DFT results

HSE06 ΔSCF on r2SCAN geometries predicts that an In atom (neighbours O at 2.08, 2.11, 2.13, 2.16 and 2.18 Å; nearest metal Zn at 3.06 Å) in InGaZnO4 quenched into the amorphous state at 270 K ps⁻¹ (non-defective cell, melt-quench realization 4) (remark: not checked against measurements; a learned potential made the glass) has an indium 3d core-level binding energy minus its mean value in the film without defects of 0.20 eV.